{"compound": "wurtzite GaN", "space_group": "P63mc", "system": "Fe on Ga's site next to interstitial N, in its lowest form at each charge", "method": "hybrid DFT (HSE06)", "remark": "not checked against measurements", "relaxation volume (charge +1, Fermi level at the valence band top) [Å³]": 12.1, "relaxation volume (charge +1, Fermi level at the conduction band bottom) [Å³]": 18.2, "slope of the formation energy with tensile biaxial strain in the (001) plane (charge +1, Fermi level at the valence band top) [meV/%]": -307, "slope of the formation energy with tensile strain under uniaxial stress along [100] (charge +1, Fermi level at the valence band top, minimum over orientations) [meV/%]": -132, "slope of the formation energy with tensile strain under uniaxial stress along [100] (charge +1, Fermi level at the valence band top, maximum over orientations) [meV/%]": -48}
{"compound": "monoclinic HfO2", "space_group": "P21/c", "system": "La on Hf's site next to a vacancy of O, in its lowest form at each charge", "method": "DFT (r2SCAN)", "remark": "not checked against measurements", "relaxation volume (charge -1, Fermi level at the valence band top) [Å³]": 9.9, "relaxation volume (charge -1, Fermi level at the conduction band bottom) [Å³]": 9.0, "slope of the formation energy with tensile biaxial strain in the (001) plane (charge -1, Fermi level at the valence band top) [meV/%]": -197, "slope of the formation energy with tensile strain under uniaxial stress along [100] (charge -1, Fermi level at the valence band top) [meV/%]": -87}
{"compound": "4H-CSi", "space_group": "#186", "system": "Ti–F complex (Ti_Si–F_i), lowest-energy configuration for each charge state", "method": "hybrid DFT (HSE06)", "remark": "not checked against measurements", "relaxation volume (charge +1, Fermi level at the valence band top) [Å³]": 14.9, "relaxation volume (charge +1, Fermi level at the conduction band bottom) [Å³]": 15.3, "slope of the formation energy with tensile biaxial strain in the (001) plane (charge +1, Fermi level at the valence band top) [meV/%]": -324, "slope of the formation energy with tensile strain under uniaxial stress along [100] (charge +1, Fermi level at the valence band top) [meV/%]": -128}
{"compound": "monoclinic Ga2O3", "system": "Fe–Hf complex (Fe_Ga–Hf_Ga), lowest-energy configuration for each charge state", "method": "DFT (r2SCAN)", "remark": "not checked against measurements", "relaxation volume (charge 0) [Å³]": 11.9}
{"compound": "cubic BAs", "space_group": "F-43m", "system": "interstitial C, in the lowest form on its migration path", "method": "DFT (r2SCAN)", "remark": "not checked against measurements", "relaxation volume (charge -2, Fermi level at the valence band top) [Å³]": 11.7, "relaxation volume (charge -2, Fermi level at the conduction band bottom) [Å³]": 13.9}
{"compound": "alpha-quartz O2Si", "system": "Hf–Hf complex (Hf_Si–Hf_Si), lowest-energy configuration for each charge state", "method": "DFT (r2SCAN)", "remark": "the pair may not be bound; not checked against measurements", "relaxation volume (charge 0) [Å³]": 39.8, "slope of the formation energy with tensile biaxial strain in the (001) plane (charge 0) [meV/%]": -175, "slope of the formation energy with tensile strain under uniaxial stress along [100] (charge 0, minimum over orientations) [meV/%]": -113, "slope of the formation energy with tensile strain under uniaxial stress along [100] (charge 0, maximum over orientations) [meV/%]": -44}
{"compound": "Nb", "space_group": "#229", "system": "substitutional P dopant", "method": "RPBE", "remark": "the same calculation in PBEsol missed its lab check", "relaxation volume [Å³]": -7.3, "slope of the formation energy with tensile biaxial strain in the (110) plane [meV/%]": 39, "slope of the formation energy with tensile strain under uniaxial stress along [100] [meV/%]": 22}
{"compound": "sinoite (N2OSi2)", "system": "F–F complex (F_O–F_O), lowest-energy configuration for each charge state", "method": "hybrid DFT (HSE06)", "remark": "the pair may not be bound; not checked against measurements", "relaxation volume (charge +2, Fermi level at the valence band top) [Å³]": -1.3, "relaxation volume (charge +2, Fermi level at the conduction band bottom) [Å³]": 17.3, "slope of the formation energy with tensile biaxial strain in the (001) plane (charge +2, Fermi level at the valence band top) [meV/%]": 55, "slope of the formation energy with tensile strain under uniaxial stress along [100] (charge +2, Fermi level at the valence band top) [meV/%]": 98}
{"compound": "HfZrO4", "space_group": "Pc", "system": "Ta on Hf's site next to a vacancy of Hf, an ordered alloy, in its lowest form at each charge", "method": "DFT (r2SCAN)", "remark": "not checked against measurements", "relaxation volume (charge -1, Fermi level at the valence band top) [Å³]": 0.0, "relaxation volume (charge -1, Fermi level at the conduction band bottom) [Å³]": -2.1, "slope of the formation energy with tensile biaxial strain in the (001) plane (charge -1, Fermi level at the valence band top) [meV/%]": 95, "slope of the formation energy with tensile strain under uniaxial stress along [100] (charge -1, Fermi level at the valence band top) [meV/%]": 83}
{"compound": "CaSi2", "space_group": "R-3m", "system": "interstitial Cl next to a vacancy of Si, vacancy on the 6c Si site whose nearest neighbor is Si at 2.38 Å", "method": "DFT (r2SCAN)", "relaxation volume (192-site supercell) [Å³]": 16.2, "distance from the defect atom to the nearest Ca atom [Å]": 2.49, "distance from the Cl defect atom to the center of the vacant site [Å]": 1.70, "Bader charge of the Cl defect atom [e]": -0.83}
{"compound": "sphalerite-type CdTe", "system": "As–H complex (As_Te–H_i), lowest-energy configuration for each charge state", "method": "DD-r2SCAN", "remark": "not checked against measurements", "relaxation volume (charge 0) [Å³]": 1.1, "slope of the formation energy with tensile biaxial strain in the (001) plane (charge 0) [meV/%]": -2, "slope of the formation energy with tensile strain under uniaxial stress along [110] (charge 0, minimum over orientations) [meV/%]": -3, "slope of the formation energy with tensile strain under uniaxial stress along [110] (charge 0, maximum over orientations) [meV/%]": 1}
{"compound": "fluorite CaF2", "system": "La–O complex (La_Ca–O_F), lowest-energy configuration for each charge state", "method": "DFT (r2SCAN)", "remark": "not checked against measurements", "relaxation volume (charge 0) [Å³]": 10.9, "slope of the formation energy with tensile biaxial strain in the (001) plane (charge 0) [meV/%]": -87, "slope of the formation energy with tensile strain under uniaxial stress along [110] (charge 0) [meV/%]": -23}